DFT results

Within HSE, Ta2GaC MAX phase (remark: doubtful: it includes the strain energy of another functional's geometry) is found to have a formation enthalpy of -0.65 eV atom⁻¹.
MgRuGa [Pmmm, orthorhombic] was studied in GGA-PBEsol, where its formation enthalpy equals -0.19 eV atom⁻¹.
BaCaGe4S10 [P1, triclinic] was studied in GGA-PBEsol, where its formation enthalpy equals -0.76 eV atom⁻¹.
Within GGA-PBEsol, PdPt2Pb2 [R-3m, rhombohedral] is found to have a formation enthalpy of -0.11 eV atom⁻¹.
Within MS-PBEl, Ta2S5 [C2/m] is found to have a formation enthalpy of -0.61 eV atom⁻¹.
Within GGA-PBEsol, Rb2InLaS4 [P2/m, monoclinic] is found to have a formation enthalpy of -1.37 eV atom⁻¹.
RbK2ScCl6 [R-3] was studied in PET-OMat-S (machine-learned potential), where its formation enthalpy equals -2.23 eV atom⁻¹.
Within rev-vdW-DF2, Mo4S3Se2Te3 [P3m1, trigonal] is found to have a formation enthalpy of -0.60 eV atom⁻¹.
InSbS3 [C2/m] was studied in r2SCAN+D3(BJ), where its formation enthalpy equals -0.53 eV atom⁻¹.
Within rVV10, TiHf3S5Se3 [P3m1] is found to have a formation enthalpy of -1.46 eV atom⁻¹.
Within PET-MAD-S 1.6 (machine-learned potential), NaIF2 [P63/mmc, hexagonal] is found to have a formation enthalpy of -1.94 eV atom⁻¹.
Within LAK, Cs5CuO2Te [P4/mmm] (remark: doubtful: it includes the strain energy of another functional's geometry) is found to have a formation enthalpy of -1.23 eV atom⁻¹.
Hf2Zr2P [P-3m1] was studied in SevenNet-l3i5 (machine-learned potential), where its formation enthalpy equals -0.41 eV atom⁻¹.
AlGaN2 [Cmmm, orthorhombic] was studied in vdW-DF3-opt2, where its formation enthalpy equals -1.03 eV atom⁻¹.
Be8SeO7 [P3m1] was studied in AM05 (remark: doubtful: it includes the strain energy of another functional's geometry), where its formation enthalpy equals -2.23 eV atom⁻¹.
BeZn3Hg2S5Se [Cm, monoclinic] was studied in HSE, where its formation enthalpy equals -0.69 eV atom⁻¹.
WPd2 [Immm] was studied in PET-OMAD-S (machine-learned potential), where its formation enthalpy equals -0.13 eV atom⁻¹.
Within GGA-PBEsol, Hf2ZrCo3Ni3Ga3 [Imm2, orthorhombic] is found to have a formation enthalpy of -0.51 eV atom⁻¹.
Within LAK, SrPdO3 [P63mc, hexagonal] (remark: doubtful: it includes the strain energy of another functional's geometry) is found to have a formation enthalpy of -1.65 eV atom⁻¹.
Cd5S2Se3 [R-3m, rhombohedral] was studied in HSE, where its formation enthalpy equals -0.62 eV atom⁻¹.
Within r²SCAN, AuSn2 [Pnnm, orthorhombic] is found to have a formation enthalpy of -0.10 eV atom⁻¹. When AuSn2 (ε, orthorhombic, Pbca) is measured, the formation enthalpy is -42.5 kJ/mol.
ZnGa2GeN4 [Pmm2] was studied in PET-OMat-S (machine-learned potential), where its formation enthalpy equals -0.32 eV atom⁻¹.
Within r²SCAN, KLi2Sb [R-3m] is found to have a formation enthalpy of -0.70 eV atom⁻¹.
Within GGA-PBEsol, LiCuS [P63/mmc, hexagonal] is found to have a formation enthalpy of -0.73 eV atom⁻¹.